First-principles data

| Crystal | Space group | Case | Theory | Remark | Result |
|---|---|---|---|---|---|
| rhombohedral La2Rh3Ge | R-3m | neutral Rh monovacancy, 24-atom host supercell | r2SCAN | - | mean outward shift of the defect site's first shell of neighbours -0.001 Å; largest shift of a host atom 0.248 Å |
| gamma-InSe | - | isolated sheet, 3-layer stack | rVV10 | - | cleavage energy 0.3 J/m2 |
| monoclinic Mo4S7Te | Cm | neutral Mo monovacancy (site 4 of 4), 24-atom supercell, referenced to the pure elements | rev-vdW-DF2 | - | defect formation energy 4.6 eV |
| La2PdAs2 | P63/mmc | neutral La interstitial, 30-atom cell, from the pure elements | r²SCAN+SOC | doubtful: it includes the strain energy of another functional's geometry | defect formation energy 2.1 eV |